optB88-vdW predicts that monoclinic PtNb4 [C2/m] has a density of electronic states g(E) within roughly 0.4 eV on either side of the Fermi level of 0.869 states/eV per atom.

DFT-LDA predicts that monoclinic AgCrSe4 [P2/m] has a density of electronic states g(E) within roughly 0.4 eV on either side of the Fermi level of 0.395 states/eV per atom and a largest on-site spin moment of 2.630 Bohr magnetons.